Computed values

crystal, system, method, remark, result
surface reaction SiClF3_ads → SiF3_ads + Cl_ads on C54-type TiSi2(131) terminated by both Si and Ti atoms (axis convention a < b < c), -, harmonic transition-state theory on optB88-vdW//rev-vdW-DF2, the same calculation in rev-vdW-DF2 missed its lab check on barriers, base-10 logarithm of the forward reaction rate constant in s⁻¹ at 200 °C 11.1; base-10 logarithm of the forward reaction rate constant in s⁻¹ at 300 °C 11.3; base-10 logarithm of the forward reaction rate constant in s⁻¹ at 400 °C 11.5; log10 of the backward rate constant in site⁻¹ s⁻¹ at 300 °C and unit coverages -4.7; log10 of the fraction of gas-phase collisions with the surface that lead to reaction at 300 °C -0.1
the reaction CHCHCHCHCCC* + O* → CCHCHCHCCC* + OH* on Mo(110), -, harmonic transition-state theory on RPBE//rev-vdW-DF2, -, "log10 k_fwd (s⁻¹ per site, unit coverages) at 200 °C -1.2; log10 k_fwd (s⁻¹ per site, unit coverages) at 300 °C 1.3; log10 k_fwd (s⁻¹ per site, unit coverages) at 400 °C 3.0; log10 of the backward rate constant in site⁻¹ s⁻¹ at 300 °C and unit coverages 6.9"
elementary step *SiCH3 + *H → *CH4 + *Si on the Si-terminated (011) surface of IrSi (b < a < c setting), -, harmonic transition-state theory on r2SCAN+rVV10//rev-vdW-DF2, the same calculation in rev-vdW-DF2 missed its lab check on barriers, "log10 k_fwd (s⁻¹ per site, unit coverages) at 200 °C -8.7; log10 k_fwd (s⁻¹ per site, unit coverages) at 300 °C -5.0; log10 k_fwd (s⁻¹ per site, unit coverages) at 400 °C -2.4; log10 of the backward rate constant in site⁻¹ s⁻¹ at 300 °C and unit coverages -1.6"
SiF2I* → SiF2* + I* on Ni/Si-terminated NiSi(111), -, harmonic transition-state theory on optB88-vdW//rev-vdW-DF2, the same calculation in rev-vdW-DF2 missed its lab check on barriers, base-10 logarithm of the forward reaction rate constant in s⁻¹ at 200 °C 10.5; base-10 logarithm of the forward reaction rate constant in s⁻¹ at 300 °C 10.8; base-10 logarithm of the forward reaction rate constant in s⁻¹ at 400 °C 11.1; log10 of the backward rate constant in site⁻¹ s⁻¹ at 300 °C and unit coverages 6.1
surface reaction CH3C(N)NC(CH2)CH2O(ads) + O(ads) → CH3C(N)NC(CH2)CHO(ads) + OH(ads) on Cu(111), -, harmonic transition-state theory on RPBE//rev-vdW-DF2, -, "log10 k_fwd (s⁻¹ per site, unit coverages) at 200 °C 2.6; log10 k_fwd (s⁻¹ per site, unit coverages) at 300 °C 4.4; log10 k_fwd (s⁻¹ per site, unit coverages) at 400 °C 5.7; log10 of the backward rate constant in site⁻¹ s⁻¹ at 300 °C and unit coverages 2.9"
reaction SiN(C(CH3)(NCH(CH3)2))(CH(CH3)2)* → iPr-amd* + Si* on Co(0001), "iPr-amd: N,N'-diisopropylacetamidinate", harmonic transition-state theory on RPBE//rev-vdW-DF2, "the barrier may be far too high, as the path may not begin at the reactant's lowest pose", base-10 logarithm of the forward reaction rate constant in s⁻¹ at 200 °C -0.5; base-10 logarithm of the forward reaction rate constant in s⁻¹ at 300 °C 1.7; base-10 logarithm of the forward reaction rate constant in s⁻¹ at 400 °C 3.3; log10 of the backward rate constant in site⁻¹ s⁻¹ at 300 °C and unit coverages 8.4
formation of Co(CH2CHCH)* and H* from Co(CH2CHCH2)* on the Co/Si-terminated CoSi(100) slab at an initial coverage of 15.4 Si* per nm², 1.17 nm² surface supercell, harmonic transition-state theory on r2SCAN+rVV10//rev-vdW-DF2, "the same calculation in rev-vdW-DF2 missed its lab check on clean surfaces' barriers; the surface itself rearranges; the layer rearranges into a higher form than its reference, and a lower one may exist; the barrier may be too low, as DFT didn't follow the whole path; the slab's lower magnetic state isn't used", base-10 logarithm of the forward reaction rate constant in s⁻¹ at 200 °C 0.4; base-10 logarithm of the forward reaction rate constant in s⁻¹ at 300 °C 2.6; base-10 logarithm of the forward reaction rate constant in s⁻¹ at 400 °C 4.1; log10 of the backward rate constant in site⁻¹ s⁻¹ at 300 °C and unit coverages 0.7
the reaction TaCl4* → TaCl3* + Cl* on Si-terminated TaSi2(10-12), -, harmonic transition-state theory on RPBE//rev-vdW-DF2, -, base-10 logarithm of the forward reaction rate constant in s⁻¹ at 200 °C 12.7; base-10 logarithm of the forward reaction rate constant in s⁻¹ at 300 °C 12.7; base-10 logarithm of the forward reaction rate constant in s⁻¹ at 400 °C 12.6
Si2Cl6(a) → SiCl2SiCl3(a) + Cl(a) on Si-terminated t-MoSi2(112) predosed to a coverage of 9.7 O atoms/nm², 1.24 nm² surface supercell, harmonic transition-state theory on optB88-vdW//rev-vdW-DF2, "the same calculation in rev-vdW-DF2 missed its lab check on clean surfaces' barriers; the surface itself rearranges; the layer rearranges into a lower form than its reference; the layer has a lower arrangement that the search missed; counts from the reactant's rearranged layer; the search may have missed a lower arrangement of the layer; may include a further rebuilding of the surface; the barrier may be too low, as DFT didn't follow the whole path", base-10 logarithm of the forward reaction rate constant in s⁻¹ at 200 °C 2.7; base-10 logarithm of the forward reaction rate constant in s⁻¹ at 300 °C 4.5; base-10 logarithm of the forward reaction rate constant in s⁻¹ at 400 °C 5.8; log10 of the backward rate constant in site⁻¹ s⁻¹ at 300 °C and unit coverages -6.3
the reaction CH3N(CH3)CH2CHN(C)CH3* → CH3N(CH2)CH2CHN(C)CH3* + H* on Al/Co-terminated CoAl(110), -, harmonic transition-state theory on optB88-vdW//rev-vdW-DF2, the same calculation in rev-vdW-DF2 missed its lab check on barriers, base-10 logarithm of the forward reaction rate constant in s⁻¹ at 200 °C 5.8; base-10 logarithm of the forward reaction rate constant in s⁻¹ at 300 °C 7.0; base-10 logarithm of the forward reaction rate constant in s⁻¹ at 400 °C 7.9; log10 of the backward rate constant in site⁻¹ s⁻¹ at 300 °C and unit coverages 3.6
surface reaction BH3(ads) + F(ads) → BH2(ads) + HF(ads) on W(110), -, harmonic transition-state theory on rev-vdW-DF2, this method missed its lab check on barriers, "log10 k_fwd (s⁻¹ per site, unit coverages) at 200 °C -4.4; log10 k_fwd (s⁻¹ per site, unit coverages) at 300 °C -1.4; log10 k_fwd (s⁻¹ per site, unit coverages) at 400 °C 0.8; log10 of the backward rate constant in site⁻¹ s⁻¹ at 300 °C and unit coverages 8.8"
SiO* → O* + Si* on Al-terminated Al3Ta(110), -, harmonic transition-state theory on r2SCAN+rVV10//rev-vdW-DF2, the same calculation in rev-vdW-DF2 missed its lab check on barriers, base-10 logarithm of the forward reaction rate constant in s⁻¹ at 200 °C 11.4; base-10 logarithm of the forward reaction rate constant in s⁻¹ at 300 °C 11.6; base-10 logarithm of the forward reaction rate constant in s⁻¹ at 400 °C 11.8; log10 of the backward rate constant in site⁻¹ s⁻¹ at 300 °C and unit coverages 8.3; log10 of the fraction of gas-phase collisions with the surface that lead to reaction at 300 °C 0.0
elementary step *AlH(N(CH3)3) → *Al(N(CH3)3) + *H on the Al/Ni termination of NiAl(110), -, harmonic transition-state theory on optB88-vdW//rev-vdW-DF2, the same calculation in rev-vdW-DF2 missed its lab check on barriers, base-10 logarithm of the forward reaction rate constant in s⁻¹ at 200 °C 10.1; base-10 logarithm of the forward reaction rate constant in s⁻¹ at 300 °C 10.6; base-10 logarithm of the forward reaction rate constant in s⁻¹ at 400 °C 11.0; log10 of the backward rate constant in site⁻¹ s⁻¹ at 300 °C and unit coverages 11.4
the reaction Rh(MeCp)(chd)* → Rh(MeCp)* + chd* on Rh(111), "chd: 1,3-cyclohexadiene", harmonic transition-state theory on r2SCAN+rVV10//rev-vdW-DF2, the same calculation in rev-vdW-DF2 missed its lab check on barriers; the energy of spin polarization is rev-vdW-DF2's; the saddle is mainly another motion than the bond's breaking; the slab's lower magnetic state isn't used, base-10 logarithm of the forward reaction rate constant in s⁻¹ at 200 °C 2.5; base-10 logarithm of the forward reaction rate constant in s⁻¹ at 300 °C 4.2; base-10 logarithm of the forward reaction rate constant in s⁻¹ at 400 °C 5.5; log10 of the backward rate constant in site⁻¹ s⁻¹ at 300 °C and unit coverages -15.6; log10 of the fraction of gas-phase collisions with the surface that lead to reaction at 300 °C 0.0
dissociation of adsorbed SiH into adsorbed H and Si on Ru(0001) with 11.8 preadsorbed O atoms per nm², 1.02 nm² surface supercell, harmonic transition-state theory on r2SCAN+rVV10//rev-vdW-DF2, "the same calculation in rev-vdW-DF2 missed its lab check on clean surfaces' barriers; the barrier may be too high, as the path starts above the reactants' lowest state", base-10 logarithm of the forward reaction rate constant in s⁻¹ at 200 °C 6.6; base-10 logarithm of the forward reaction rate constant in s⁻¹ at 300 °C 7.8; base-10 logarithm of the forward reaction rate constant in s⁻¹ at 400 °C 8.7; log10 of the backward rate constant in site⁻¹ s⁻¹ at 300 °C and unit coverages 11.8
the reaction Al(CH3CH(CH2)CH3)* + H* → Al* + CH3CH(CH3)CH3* on Al-terminated θ-CuAl2(001), -, harmonic transition-state theory on r2SCAN+rVV10//rev-vdW-DF2, the same calculation in rev-vdW-DF2 missed its lab check on barriers; a lower minimum lies just before the saddle, "log10 k_fwd (s⁻¹ per site, unit coverages) at 200 °C -2.7; log10 k_fwd (s⁻¹ per site, unit coverages) at 300 °C 0.0; log10 k_fwd (s⁻¹ per site, unit coverages) at 400 °C 1.9"
CH2CCH* → CH2C* + CH* step on ruthenium/silicon-terminated CsCl-type RuSi(110), -, harmonic transition-state theory on rev-vdW-DF2, this method missed its lab check on barriers, base-10 logarithm of the forward reaction rate constant in s⁻¹ at 200 °C 4.2; base-10 logarithm of the forward reaction rate constant in s⁻¹ at 300 °C 5.8; base-10 logarithm of the forward reaction rate constant in s⁻¹ at 400 °C 6.9; log10 of the backward rate constant in site⁻¹ s⁻¹ at 300 °C and unit coverages 5.3
MoI4 + SiH3 → MoI3 + SiH3I reaction with all species adsorbed on Si-terminated Mo3Si(110), -, harmonic transition-state theory on r2SCAN+rVV10//rev-vdW-DF2, "the same calculation in rev-vdW-DF2 missed its lab check on barriers; a lower minimum lies just before the saddle; only an estimate, as no saddle converged", "log10 k_fwd (s⁻¹ per site, unit coverages) at 200 °C 0.8; log10 k_fwd (s⁻¹ per site, unit coverages) at 300 °C 2.9; log10 k_fwd (s⁻¹ per site, unit coverages) at 400 °C 4.4"
Al(CH3)2Cl2* → Al(CH3)Cl2* + CH3* step on the Al-terminated (110) facet of γ-TiAl, -, harmonic transition-state theory on optB88-vdW//rev-vdW-DF2, the same calculation in rev-vdW-DF2 missed its lab check on barriers; no saddle was found on the path, base-10 logarithm of the forward reaction rate constant in s⁻¹ at 200 °C 4.7; base-10 logarithm of the forward reaction rate constant in s⁻¹ at 300 °C 5.9; base-10 logarithm of the forward reaction rate constant in s⁻¹ at 400 °C 6.8; log10 of the backward rate constant in site⁻¹ s⁻¹ at 300 °C and unit coverages 4.6
chain-C6(ad) → CCCCC(ad) + C(ad) on the Al termination of Al3Ti(110), chain-C6: a chain of bare carbon atoms, harmonic transition-state theory on rev-vdW-DF2, "this method missed its lab check on barriers; the barrier may be too low, as DFT didn't follow the whole path", base-10 logarithm of the forward reaction rate constant in s⁻¹ at 200 °C -0.1; base-10 logarithm of the forward reaction rate constant in s⁻¹ at 300 °C 2.1; base-10 logarithm of the forward reaction rate constant in s⁻¹ at 400 °C 3.7; log10 of the backward rate constant in site⁻¹ s⁻¹ at 300 °C and unit coverages 5.2
the reaction dmap* → CH3N(CH3)CH2C(CH3)O* + H* on Ni-terminated δ-Ni2Si(100) (axes b < a < c), dmap: 1-dimethylamino-2-propoxide, harmonic transition-state theory on r2SCAN+rVV10//rev-vdW-DF2, the same calculation in rev-vdW-DF2 missed its lab check on barriers, base-10 logarithm of the forward reaction rate constant in s⁻¹ at 200 °C 2.5; base-10 logarithm of the forward reaction rate constant in s⁻¹ at 300 °C 4.4; base-10 logarithm of the forward reaction rate constant in s⁻¹ at 400 °C 5.8; log10 of the backward rate constant in site⁻¹ s⁻¹ at 300 °C and unit coverages 7.2
Hf(NH2)I4* → Hf(HI)(NH)I3* on Hf/N-terminated HfN(100), -, harmonic transition-state theory on rev-vdW-DF2, this method missed its lab check on barriers; the program warned about an electronic state, "base-10 logarithm of the forward reaction rate constant in s⁻¹ at 200 °C -1.1; base-10 logarithm of the forward reaction rate constant in s⁻¹ at 300 °C 1.6; base-10 logarithm of the forward reaction rate constant in s⁻¹ at 400 °C 3.5; log10(k_−1/s⁻¹), reverse step, T = 300 °C 11.7"
reaction Ir(acac)(CO)* → Ir(acac)* + CO* on Ir(211), acac: acetylacetonate, harmonic transition-state theory on rev-vdW-DF2, this method missed its lab check on barriers, base-10 logarithm of the forward reaction rate constant in s⁻¹ at 200 °C 11.4; base-10 logarithm of the forward reaction rate constant in s⁻¹ at 300 °C 11.7; base-10 logarithm of the forward reaction rate constant in s⁻¹ at 400 °C 11.8; log10 of the backward rate constant in site⁻¹ s⁻¹ at 300 °C and unit coverages 8.5
NbCl5 + SiI3 → NbCl4 + SiClI3 reaction with all species adsorbed on Si-terminated NbSi2(10-12), -, harmonic transition-state theory on optB88-vdW//rev-vdW-DF2, "the same calculation in rev-vdW-DF2 missed its lab check on barriers; a lower path, on which other bonds change too, may exist; further bonds break past the saddle", "log10 k_fwd (s⁻¹ per site, unit coverages) at 200 °C 2.3; log10 k_fwd (s⁻¹ per site, unit coverages) at 300 °C 4.1; log10 k_fwd (s⁻¹ per site, unit coverages) at 400 °C 5.3; log10 of the backward rate constant in site⁻¹ s⁻¹ at 300 °C and unit coverages 10.1"
reaction BC* → B* + C* on Al/Sc-terminated Al3Sc(111), -, harmonic transition-state theory on RPBE//rev-vdW-DF2, -, base-10 logarithm of the forward reaction rate constant in s⁻¹ at 200 °C 1.2; base-10 logarithm of the forward reaction rate constant in s⁻¹ at 300 °C 3.2; base-10 logarithm of the forward reaction rate constant in s⁻¹ at 400 °C 4.7
SiH2I2* dissociation to SiHI2* + H* on Si-terminated PtSi(011) (cell axes ordered b < a < c), -, harmonic transition-state theory on RPBE//rev-vdW-DF2, "the barrier may be too low, as DFT didn't follow the whole path; the reactant is unbound in this method, so this means little", base-10 logarithm of the forward reaction rate constant in s⁻¹ at 200 °C 8.4; base-10 logarithm of the forward reaction rate constant in s⁻¹ at 300 °C 9.1; base-10 logarithm of the forward reaction rate constant in s⁻¹ at 400 °C 9.6
AlH(CH3)2Cl* → Al(CH3)2Cl* + H* on Al/Rh-terminated RhAl(110), -, harmonic transition-state theory on r2SCAN+rVV10//rev-vdW-DF2, the same calculation in rev-vdW-DF2 missed its lab check on barriers; a bond is so stretched that an adsorbate may be little more than its pieces, base-10 logarithm of the forward reaction rate constant in s⁻¹ at 200 °C 12.7; base-10 logarithm of the forward reaction rate constant in s⁻¹ at 300 °C 12.7; base-10 logarithm of the forward reaction rate constant in s⁻¹ at 400 °C 12.8